HfTe2 (hafnium ditelluride) in #227
functional: r²SCAN
density ρ: 7.49 g cm⁻³
signed distance to the hull of all other phases (positive above): 21 meV per atom
E_coh: 4.61 eV atom⁻¹
DOS at the Fermi level: 0.03 per eV per atom

Ga1 Sb2 Ti5 in #140, (1 0 1) surface
functional: r²SCAN
remark: on (101), with the saddle 1.08 eV below the gas
dissociative adsorption barrier of gas-phase H2O (r2SCAN): 0.00 eV

Rh1 S1 Zr3 in #63
functional: r²SCAN
formation energy per atom: -1.12 eV atom⁻¹

Nb6Ni7 in R-3m, (0001) surface
functional: RPBE
RPBE molecular adsorption energy of CO2: -1.79 eV